Calculated properties

Compound & System & Functional & Remark & Result \\
\hline
the reaction Ti(HCl)(NH)* → Ti(NH)* + HCl* on N/Ti-terminated TiN(100) & - & rev-vdW-DF2 & this method missed its lab check; freeing the products takes more than this barrier; only an estimate, as no saddle converged; a reactant or product has no intact minimum; further bonds break past the saddle & E_a from the adsorbed reactant 0.32 eV \\
H* on clean Cu(110) & θ = 0.93 nm⁻² & rev-vdW-DF2 & the same calculation in r2SCAN+rVV10 missed its lab check & adsorption energy E_ads (negative = exothermic) -2.59 eV; binding energy relative to ½ H₂ (negative = more stable than ½ H₂) -0.16 eV \\
gaseous TaS2 & name: tantalum disulfide & B2GP-PLYP-D3(BJ)//ωB97X-D3(BJ) & not checked against measurements & vertical ionization energy 8.12 eV; adiabatic ionisation potential (AIP) 8.12 eV; vertical first electron affinity 2.14 eV; adiabatic electron affinity (AEA) 2.18 eV; anion vertical detachment energy 2.39 eV \\
H loss from cyclo[CH₂CH₂CH₂CH₂CH₂CH]* to the surface, giving cyclo[CH₂CH₂CH₂CH₂CHCH]* + H*, on Ru(101̄1) & - & RPBE//rev-vdW-DF2 & - & E_a from the adsorbed reactant 0.21 eV \\
gas-phase EI fragmentation CFBrI₂ + e⁻ → [CFI₂]⁺ + Br + 2e⁻ & - & ωB97M-V//ωB97X-D3(BJ) & - & thermodynamic threshold (T = 0 K) 10.08 eV \\
sphalerite-structure Ga₀.₇₅Sc₀.₂₅N:Y (4.17 at.% of cations) & fully relaxed Ga₃₄Sc₁₂Y₂N₄₈ supercell, one special quasi-random structure & r²SCAN & the same calculation in HSE06 missed its lab check & calculated energy band gap (counting any defect levels) 2.7 eV \\
c-Si & F-O pair (Fᵢ–Oᵢ), charge -1, Cs symmetry, atom: the defect's F, with 1 Si as neighbours & r²SCAN & - & largest principal self-force constant with all other atoms frozen 8.65 eV/Å²; on-site force constant along the intermediate principal axis (all other atoms fixed) 5.56 eV/Å²; on-site IFC (softest axis, other atoms fixed) 3.22 eV/Å² \\
Ge (Fd-3m) with B on 1.85% of the Ge sites (8.1×10²⁰ cm⁻³) & periodic array of neutral dopants, at the undoped r2SCAN lattice, no spin-orbit coupling, conduction band edge taken at L & LAK on r²SCAN geometries & not checked against measurements & cell volume times rms matrix element of the dopant potential between valence states separated by 0.64 Å⁻¹ and lying 0.47 eV from the band edge 7 eV Å³ \\